non-crystalline In–Ga–Zn oxide with [In]:[Ga]:[Zn] = 2:1:1, O atom (of a hydroxyl; neighbours In at 2.18 Å (which has 5 O), In at 2.30 Å (6 O), In at 2.31 Å (5 O); H at 0.973 Å; 0.97 Å from the defect) at an O vacancy holding two H (charge +2; as one H on metal and a hydroxyl; the missing O was bonded to 1 In, 2 Ga and 1 Zn; nearest metals Ga at 1.7 Å, Zn at 2.0 Å, In at 2.2 Å, Ga at 2.9 Å and In at 3.8 Å) by LAK on r²SCAN geometries (remark: such values missed their lab check; a learned potential made the glass) → ¹⁷O NMR quadrupolar coupling parameter C_Q -6.82 MHz, η_Q 0.43
non-crystalline In–Ga–Zn oxide with [In]:[Ga]:[Zn] = 5:1:3, O atom (bonded to 3 In and 1 Zn; 2.79 Å from the defect) at an O vacancy (charge +2; the missing O was bonded to 2 In and 2 Zn; nearest metals In at 2.1 Å, Zn at 2.4 Å, In at 2.5 Å, Zn at 2.7 Å and Zn at 2.9 Å) by LAK on r²SCAN geometries (remark: such values missed their lab check; a learned potential made the glass; includes a lasting rearrangement of the glass; the sign means little, as η is near 1) → ¹⁷O NMR quadrupolar coupling parameter C_Q 2.22 MHz